DFT results

When a Rh dopant on an Al site in niobium trialuminide (space group I4/mmm, No. 139) (energetically preferred site among the inequivalent ones) is calculated with r2SCAN (remark: not checked against measurements), the solution energy of Rh relative to bulk Rh and bulk Al is 0.18 eV. When one Xe atom in hydrogenated amorphous Si network (H12Si108) in which 10% of the atoms are H (min.-energy site, 1 cell, d(center–nearest atom) = 2.47 Å in pristine glass, min. contact d(Xe···H) = 2.77 Å) is calculated with PBE0-D3(BJ) on r²SCAN+rVV10 geometries (remark: not checked against measurements; a learned potential made the glass), the insertion energy (from the gas phase, negative when bound) is -0.23 eV. When one HF molecule in amorphous-phase GeO2 (min.-energy site, 1 cell, d(center–nearest atom) = 2.43 Å in pristine glass, min. contact d(H···O) = 1.50 Å) is calculated with r²SCAN+rVV10 (remark: not checked against measurements; a learned potential made the glass), the insertion energy (from the gas phase, negative when bound) is -0.70 eV and the solution-energy zero-point correction ΔE_ZPE is 0.08 eV. We ran optB86b-vdW on r²SCAN geometries on Fe on Al's site in Ru2Al3 (space group I4/mmm) (the lowest of the inequivalent sites) (remark: not checked against measurements) and found that its solution energy of Fe relative to bulk Fe and bulk Al is 1.55 eV. When a Co dopant on a Si site in ruthenium monosilicide (space group Pm-3m, No. 221) (Δμ_i ≤ 0 and vacancy E_f ≥ 0 as the only bounds on the rich limits, no limits from other compounds) is calculated with PBEsol on r²SCAN geometries (remark: not checked against measurements; a structure wasn't relaxed in its final electronic state; may not be converged with the cell's size), the heat of solution of bulk cobalt at the Ru-rich limit is 0.55 eV and the heat of solution of bulk cobalt at the Si-rich limit is 1.47 eV. When an Os dopant on a C site in tungsten carbide (space group P-6m2, No. 187) (Δμ_i ≤ 0 and vacancy E_f ≥ 0 as the only bounds on the rich limits, no limits from other compounds) is calculated with PBEsol on r²SCAN geometries (remark: not checked against measurements), the heat of solution of bulk osmium at the W-rich limit is 8.26 eV and the heat of solution of bulk osmium at the C-rich limit is 8.75 eV. We ran PBEsol on r²SCAN geometries on a Na dopant on an Al site in purple gold (space group Fm-3m, No. 225) (Δμ_i ≤ 0 and vacancy E_f ≥ 0 as the only bounds on the rich limits, no limits from other compounds) (remark: not checked against measurements) and found that its heat of solution of bulk sodium at the Au-rich limit is 0.65 eV and its heat of solution of bulk sodium at the Al-rich limit is 1.33 eV. We ran RPBE on r²SCAN geometries on In on Ni's site in NiSi2 (space group Fm-3m) (remark: not checked against measurements) and found that its solution energy of In relative to bulk In and bulk Ni is 4.88 eV. When interstitial Cl in VN (space group P-6m2) (most stable site, Cl takes a site of N and pushes that atom out, Cl next to 6 V and 9 N, host N displaced off the lattice sites, Cl taken from HCl with release of H2) is calculated with PBEsol on rescaled r²SCAN geometries (remark: not checked against measurements; the lowest interstitial has a host atom off its site, which may take a high barrier to reach; in the undisturbed crystal it would dissolve less, bind to vacancies much more strongly and perhaps move faster; the small cell strains the interstitial, raising its energy), the dissolution energy neglecting zero-point vibrations is 9.21 eV and the ΔE_sol (with r2SCAN ZPE correction) is 9.24 eV. When the bound B–vacancy pair, with the vacancy on the Al site, in platinum dialuminide (space group Fm-3m, No. 225) (B coordination: 3 Pt + 3 Al, vacancy E_f included, B ref.: B2H6 with H2 evolved, Al ref.: pure element) is calculated with PBEsol on rescaled r²SCAN geometries (remark: not checked against measurements), the dissolution energy neglecting zero-point vibrations is 2.79 eV and the ΔE_sol (with r2SCAN ZPE correction) is 2.41 eV. When interstitial Br in Ta2N (space group P-31m) (most stable site, Br next to 6 Ta and 3 N, host Ta/N displaced off the lattice sites, Br taken from HBr with release of H2) is calculated with r²SCAN+rVV10 on rescaled r²SCAN geometries (remark: not checked against measurements; the lowest interstitial has a host atom off its site, which may take a high barrier to reach; in the undisturbed crystal it would dissolve less, bind to vacancies more strongly and perhaps move faster; the small cell strains the interstitial, raising its energy), the dissolution energy neglecting zero-point vibrations is 7.97 eV and the ΔE_sol (with r2SCAN ZPE correction) is 7.99 eV. We ran PBEsol on r²SCAN geometries on Sn on Sc's site in ScAl (space group Pm-3m) (remark: not checked against measurements; may not be converged with the cell's size) and found that its solution energy of Sn relative to bulk Sn and bulk Sc is 1.40 eV.